crystal; case; functional; remark; shortest edge length of the pseudo-cubic unit cell [angstrom]; b_pc (a_pc ≤ b_pc ≤ c_pc) [angstrom]; longest pseudocubic lattice parameter [angstrom]
P21/c ZrO2 with 6.25% of the cations replaced by Mg and 6.25% by W; zero external stress, random alloy modelled by one Zr28Mg2W2O64 SQS; r2SCAN+rVV10; not checked against measurements; 5.109; 5.203; 5.274
tetragonal (P42/nmc) HfO2 with Al on 6.25% of the cation sites and H on 3.12% of the anion sites; stress-free, one quasi-random Hf30Al2O62H2 cell; r2SCAN+rVV10; not checked against measurements; 5.024; 5.034; 5.178
Pca2₁ ZrO2 with 12.5% Ti on the cation sites; in-plane lattice fixed to the polar phase's (111) plane at 0% biaxial strain, most stable orientation of this phase, one Zr28Ti4O64 special quasirandom structure; DFT (PBEsol); not checked against measurements; 4.999; 5.041; 5.247
polar orthorhombic (Pca21) Hf0.5Zr0.5O2 with Sr on 6.25% of the cation sites and compensating vacancies on 3.12% of the O sites; clamped to the polar phase's (001) plane at -2% biaxial strain, in its own lowest orientation, one quasi-random Hf15Zr15Sr2O62 cell; DFT (PBEsol); not checked against measurements; 4.939; 5.160; 5.291
monoclinic (P21/c) HfO2 with Ho on 12.5% of the cation sites and compensating vacancies on 3.12% of the O sites; stress-free, one quasi-random Hf28Ho4O62 cell; DFT (PBEsol); not checked against measurements; 5.145; 5.195; 5.302
Pr-doped antipolar orthorhombic Pbca HfO2 with 12.5% Pr on the cation sites and 3.12% charge-compensating O vacancies on the O sites; zero external stress, random alloy modelled by one Hf28Pr4O62 SQS; DFT-LDA; not checked against measurements; 5.043; 5.096; 5.168
P21/c Hf0.25Zr0.75O2 with 12.5% of the cations replaced by Al, charge-balanced by O vacancies at 3.12% site concentration; zero external stress, random alloy modelled by one Zr21Hf7Al4O62 SQS; DFT (r2SCAN); not checked against measurements; 5.066; 5.181; 5.249
Ga/V-codoped ZrO2 in the antipolar Pbca phase, 3.12 cation% Ga and 3.12 cation% V; zero external stress, random alloy modelled by one Zr30GaVO64 SQS; r2SCAN+rVV10; not checked against measurements; 5.016; 5.069; 5.236